Calculated properties

According to HSE, O-site vacancy in a low-density amorphous InGaZnO4 model (5.53 g/cm³) (S8 (168-atom structural model)) (remark: a learned potential made the glass; not checked against measurements) has a long-range migration barrier from the deepest site (charge +2) of 1.23 eV.